## KYSn2O6 in Fm-3m, No. 225
DFT-PBEsol results
frequency of the lowest Γ-point optical mode (negative values denote imaginary frequencies): -295.6 cm-1

## NiCuIn in P3m1, No. 156, 15 GPa
DFT-r2SCAN results
near-Fermi-level density of states (DOS, window half-width ≈ 0.4 eV): 0.439 states/eV per atom

## Pb2ZrTiO6 in Amm2, +1% uniaxial strain along [100]
SevenNet-l3i5 (machine-learned potential) results
E_strained − E_unstrained: 0.452 meV atom⁻¹
longitudinal stress in uniaxial tension (+) or compression (−): 1.024 GPa

## PbSi5 in C2/m, +2% biaxial strain in the (010) plane
PET-OMat-S (machine-learned potential) results
E_strained − E_unstrained: 7.749 meV atom⁻¹
mean biaxial stress (tension positive): 2.608 GPa

## WMo2N3 in P-3m1, No. 164
DFT-PBEsol results
lattice parameter a: 2.833 angstrom
cell length c: 17.03 angstrom
ρ: 11.72 g/cm3
⟨d_NN⟩: 2.160 angstrom

## Ti2CoCu in Pm, No. 6
DFT-PBE results
frequency of the lowest Γ-point optical mode (negative values denote imaginary frequencies): 103.5 cm-1

## WSeTe in P3m1, at 2 GPa
DFT (LDA) results
electronic DOS g(E_F): 0.313 states/eV per atom
avg. Fermi velocity v_F: 3.616 10⁵ m/s

## Na2CuNbO4 in P-6m2, No. 187
DFT-PBE results
calculated E_g: 0.00 eV